Within HISS, an O dangling bond (backed by one Si) with added CH3 near the interface of SiO2 on the polar faces of 4H-SiC (a-SiO2, 3.3 Å from interface 1 with the Si-terminated (0001) face of 4H-SiC) (remark: one site in one model; shallow levels aren't counted; a lower structure may be missing) is found to have a q(E_F = E_VBM), 4H-SiC of 2 e and a defect charge state with the Fermi level at the conduction band edge of 4H-SiC of 0.00 e.